Simulation summary

Crystal & Symmetry & Case & Theory & Remark & Result \\
\hline
reaction Ru(Me-amd)2(CO)2* → Ru(Me-amd)(CO)2* + Me-amd* on Ru(10-15) precovered with 5.9 Al per nm² & - & 1.69 nm² cell, Me-amd: N,N'-dimethylacetamidinate & harmonic transition-state theory on rev-vdW-DF2 & this method missed its lab check on clean surfaces' barriers; DFT didn't follow the whole path; may be too fast, as any rise to the separated fragments isn't counted & log10 of the forward rate constant in s⁻¹ at 200 °C 12.5; log10 of the forward rate constant in s⁻¹ at 300 °C 12.6; log10 of the forward rate constant in s⁻¹ at 400 °C 12.7; log10 of the fraction of gas-phase collisions with the surface that lead to reaction at 300 °C 0.0 \\
layered hexagonal GaN co-doped with 8.33 cat% Ca and 8.33 cat% Sn, held flat & - & cell and ions relaxed to zero stress, single Ga$_{40}$Ca$_{4}$Sn$_{4}$N$_{48}$ SQS cell & DFT (PBEsol) & not checked against measurements & relative energy with respect to the wurtzite phase 367.7 meV per formula unit \\
H-covered AlN(0001) & - & reaction N2H4(g) + H* → N2H3* + H2(g) (exchange with a surface group; the molecule's H atom bonds to the surface group's H atom, and the rest of the molecule stays on the surface) at a surface Al atom, θ(H) = 3/4 of atop sites, 1.00 nm² surface cell & RPBE//r2SCAN+rVV10 & not checked against measurements; other bonds change too & reverse activation energy relative to the adsorbed products 0.61 eV \\
bare amorphous Al2O3 & - & etch step CHF3(g) → CF2 (near the surface, with no covalent bond to it) + F (on 1 Al) + H (on 1 O) (CHF3 breaking its C-F bond), 1.11 nm² cell & transition-state theory on HSE06-D3(BJ)//r2SCAN+rVV10 & not checked against measurements; one patch of a glass that a learned potential made; other bonds change too & log10(r/s⁻¹) for barrier crossing per vacant site from the gas at 1 Torr and 25 °C 0.3; log10(r/s⁻¹) for barrier crossing per vacant site from the gas at 1 Torr and 250 °C 0.9; log10(r/s⁻¹) for barrier crossing per vacant site from the gas at 1 Torr and 600 °C 1.6; log10 of the forward rate constant (s⁻¹) at 25 °C, starting from the adsorbed reactant 3.5; log10 of the forward rate constant (s⁻¹) at 250 °C, starting from the adsorbed reactant 7.5; log10 of the forward rate constant (s⁻¹) at 600 °C, starting from the adsorbed reactant 9.7 \\
amorphous In-Zn oxide (In:Zn = 2:1) & - & In atom (bonded to 5 O and 1 H; to 5 O without the defect; 1.82 Å from the defect) at interstitial H (charge -1; as H on metal; nearest metals In at 1.8 Å, In at 1.8 Å, In at 3.2 Å, In at 3.5 Å and In at 3.6 Å) & HSE06 on r2SCAN geometries & such values missed their lab check, which had only other elements; a learned potential made the glass; usually not the lowest form at this charge; includes a lasting rearrangement of the glass & ¹¹⁵In C_Q 199 MHz \\
polar orthorhombic (Pca21) Hf0.5Zr0.5O2 with Ho on 6.25% of the cation sites and compensating vacancies on 1.56% of the O sites & - & stress-free, one quasi-random Hf15Zr15Ho2O63 cell, uniform polarization reversal through the tetragonal structure & r2SCAN+rVV10 & 4f levels left out & average volume per cation in the transition-state structure 33.82 Å3; calculated E$_{g}$ (at the transition state) 4.19 eV \\
HfZrO$_{4}$ (HZO) & Pc, monoclinic & (La$_{\mathrm{Zr}}$ + Sr$_{\mathrm{Hf}}$) complex, polar orthorhombic phase, Hf and Zr in alternate (001) planes, charge -1, atom: Sr with 7 O at 2.31 to 2.50 Å, part of the defect & r2SCAN meta-GGA & - & net Bader charge on Sr in the ground state 1.58 e \\
hydroxylated (-111) surface of monoclinic HfO$_{2}$ with 2.3 terminal OH/nm² and 2.3 bridging OH/nm² & - & band of the antisymmetric deformation of CH3 bonded to C (4 modes per cell) at the reacting site after the step O-H* + AlEt3 → O-AlEt2* + C2H6, lateral cell size 1.3 nm² & DFT (PBEsol) & not checked against measurements; the product may have lower forms; rough, from few k-points & integrated IR absorption intensity per cell, summed over both in-plane polarisations 18 km/mol \\
adsorbed Al(CH$_{3}$)$_{2}$ on Al$_{3}$Sc(111) (mixed Al/Sc termination, CH$_{3}$ precoverage 8.6 nm⁻²) & - & simulation cell of 1.16 nm² in the surface plane & optB88-vdW//rev-vdW-DF2 & the same calculation in rev-vdW-DF2 missed its lab check on clean surfaces & formation energy E$_{f}$ with respect to solid aluminum and gaseous CH$_{4}$ and H$_{2}$ 1.31 eV; E$_{ads}$ − E$_{ads}$(clean surface), positive if weaker 1.16 eV \\
oxidative addition IrCl3(g) + H2O(g) → IrH(OH)Cl3(g) & - & - & transition-state theory with Eckart tunneling on r2SCAN-D4//ωB97X-D3(BJ) & the same calculation in ωB97M-V missed its lab check on rates; may be far slower at low pressure; the pair may be trapped as a complex; strong spin-orbit coupling is left out & log10 of the bimolecular rate constant in cm³/(molecule·s) at 100 °C (high-pressure limit) -16.4; log10 of the bimolecular rate constant in cm³/(molecule·s) at 200 °C (high-pressure limit) -15.8; log10 of the bimolecular rate constant in cm³/(molecule·s) at 300 °C (high-pressure limit) -15.3; log10 of the bimolecular rate constant in cm³/(molecule·s) at 400 °C (high-pressure limit) -15.0 \\
β-gallium(III) oxide & - & (Ti$_{\mathrm{Ga}}$ + V$_{\mathrm{O}}$) complex, Ga site: 6-fold O coordination, mean distance 2.00 Å, O site: 3-fold Ga coordination, mean distance 1.87 Å, net moment 0 μB (q = +1) and 1 μB (q = 0) & DD-r2SCAN & the pair isn't bound at some charges; the host also self-traps holes; such barriers missed their lab check, and real ones can be far lower & classical barrier for hole capture at charge state 0 (configuration-coordinate diagram) 2.21 eV; hole capture barrier from Marcus theory (initial charge state 0) 1.44 eV \\
hydroxylated wurtzite ZnO(0001), with 5.6 bridging OH per nm² & - & surface Zn atom (bonded to H and 3 O; 1.1 Å below the adsorbate-free surface's top heavy atom) beside intact adsorbed SiH4, coverage 0.92 per nm² & r2SCAN ΔSCF on r2SCAN+rVV10 geometries & its lab check passed, but had no case like this; the slab has an unscreened polarization field; at best metastable, as a reacted form is lower; a bond of the surface opens & ΔBE_final(Zn 2p3/2) vs. substrate peak 0.00 eV \\
an O vacancy near the interface of amorphous SiO2 on monolayer MoS2 & - & 8.0 Å into the amorphous SiO2 from interface 1, total charge 0, reaction: Si-Si + a free H atom → Si• + H-Si, or a bridge of H & RPBE & one path at one site in one model; may include a change elsewhere in the stack; the start is hardly a minimum; not checked against measurements & activation energy of the forward reaction 0.00 eV; ΔE$_{rxn}$ -2.03 eV \\
α-cristobalite SiO2(101) with 4.9 single silanols per nm² & - & band of the bend of OH bonded to Si (the higher in wavenumber of 2 such; one mode per cell) at the reacting site before the step Hf-O-H* + SiMe3(NMe2) → Hf-O-SiMe3* + HNMe2 (earlier: HfCl4 binds at O-H and loses Cl as HCl, then H2O replaces the grafted group's Cl with OH, releasing HCl (three times)), 1.6 nm² cell & r2SCAN+rVV10 & such values missed their lab check in r2SCAN+rVV10 & ω$_{harm}$ 1088 1/cm; harmonic wavenumber with deuterium substituted for hydrogen 808 1/cm \\
dissociation step [Ru(C$_{2}$H$_{4}$NO$_{2}$)$_{2}$(H$_{2}$O)$_{2}$]⁺ = [Ru(C$_{2}$H$_{4}$NO$_{2}$)$_{2}$(OH)(H$_{2}$O)] + H⁺ (aqueous) & - & ligand, in any protonation state: glycinate & ωB97M-V/SMD//B3LYP-D4 with 12 explicit outer waters & this method missed its lab check; the method's mean absolute error on like measurements is 1.6 log units & −log K$_{a}$ at 25 °C 4.7; standard reaction Gibbs energy at 25 °C 27.1 kJ mol⁻¹ \\
reaction Ni(CH2CHCH2)(Cp)* → Ni(cyclo[CCHCHCHCH])(CH2CHCH2)* + H* on Ni-terminated δ-Ni2Si(100) (axes b < a < c) precovered with 1.9 CH2CHCH2 per nm² & - & simulation cell of 1.05 nm² in the surface plane & RPBE//rev-vdW-DF2 & the barrier may be too high, as the path starts above the reactants' lowest state; it binds differently on the clean surface & change in transition-state energy from the clean surface, with both energies relative to the gas 1.22 eV \\
TiO$_{2}$ (titanium dioxide) & I4$_{1}$/amd, tetragonal & anatase, pulled along [110] with all other stresses relaxed to zero & r2SCAN meta-GGA & past the first instability in r2SCAN & true tensile stress at 7.5% strain 13.8 GPa; true tensile stress at 10% strain 18.3 GPa; true tensile stress at 12.5% strain 22.7 GPa; true tensile stress at 15% strain 26.7 GPa; true tensile stress at 17.5% strain 30.5 GPa; true tensile stress at 20% strain 33.9 GPa \\
Ir(CH3NC(CH3)NCH2)(CO)2 adsorbed on Ir(111) precovered with 23.6 B per nm² & - & simulation cell of 1.61 nm² in the surface plane & rev-vdW-DF2 & this method missed its lab check on clean surfaces; the surface itself rearranges; the search may have missed a lower arrangement of the layer & E$_{f}$ [Ir(s)/CH$_{4}$(g)/NH$_{3}$(g)/H$_{2}$O(g)/H$_{2}$(g) references] 4.27 eV; E$_{ads}$ − E$_{ads}$(clean surface), positive if weaker -1.58 eV \\
amorphous GeO2 & - & reaction Ge-O + HBr → Ge-Br + H-O of one molecule with one Ge-O bond, at one 1.74 Å bond picked as typical, with the attacked Ge bonded to 4 O, and the leaving O to 2 Ge at an angle of 127° to the bond & r2SCAN+rVV10 & this method missed its lab check on reaction energies; a learned potential made the glass; the attacked bond doesn't fully break & ΔG$_{rxn}$ (25 °C, each gas at 1 bar) 0.85 eV; ΔG$_{rxn}$ (400 °C, each gas at 1 bar) 1.44 eV; ΔG$_{rxn}$ (900 °C, each gas at 1 bar) 2.19 eV \\
MoSSe (S-Mo-Se upward) sliding atop MoSSe (Se-Mo-S upward) from AbA BcB to AbA CaC stacking & - & out-of-plane pressure of 2 GPa, stacking labeled bottom to top, anions in uppercase & r2SCAN+rVV10 & not checked against measurements & γ$_{DW}$ (shear, Frenkel-Kontorova) 1.214 eV/nm; energy per unit length of a tensile strain soliton (FK model) 1.966 eV/nm; tensile domain wall width (Frenkel-Kontorova model) 4.87 nm \\
4H-silicon carbide & - & Na$_{\mathrm{C}}$ center, 4H, Na on the C(h) site, off-center (interstitial–vacancy-like), q = +2, 1 unpaired electron, 1×10²⁰ cm⁻³, no free-carrier scattering, direction-averaged & PBEsol (partly with r2SCAN force constants) + T-matrix and Boltzmann transport & the same calculation in r2SCAN missed its lab check on dopants that give free carriers; leaves out scattering by the defect's spin or reorientation; may not be converged in the phonon mesh; from a small supercell, whose images affect the defect strongly; rough, as a distortion around the defect is nearly unstable; sensitive to a small gap between the defect's levels & lattice thermal conductivity κ$_{L}$ at 300 K in the mass-only approximation for defect scattering 393 W m-1 K-1 \\
BN & F-43m & Pd migration by the interstitial mechanism, path: the lowest for long-range travel, charge 0 & DFT (PBEsol) & not checked against measurements & ΔP$_{min}$, lowest principal value of the transition-state elastic dipole tensor less the orientational average of the ground-state one (P > 0 for expansion) -9.7 eV; intermediate principal value of the saddle-point elastic dipole tensor relative to the orientation-averaged ground state (positive = expansive) -1.0 eV; max. principal value of the migration dipole tensor, transition state minus orientational average of the ground state (> 0 for expansion) 8.9 eV \\
cubic lanthana & - & F$_{\mathrm{O}}$ center, chemical potentials referenced to the elemental phases & r2SCAN with HSE06 band edges & not checked against measurements & energy of defect formation with the Fermi level at the gap centre -1.57 eV; favoured charge state with the Fermi energy at the middle of the band gap 1 e \\
regular O site near the interface between amorphous InGaZn$_{4}$O$_{7}$ and amorphous Al$_{2}$O$_{3}$ on top of it & - & 3.0 Å into the amorphous Al2O3 from interface 1, total charge +1, reaction: O-H → H on another O, sought towards the channel's middle & HSE06 hybrid DFT & one path at one site in one model; the top is that of the reactants' approach, before the bond breaks; not checked against measurements & activation energy of the forward reaction 0.25 eV; activation energy of the reverse reaction 1.60 eV \\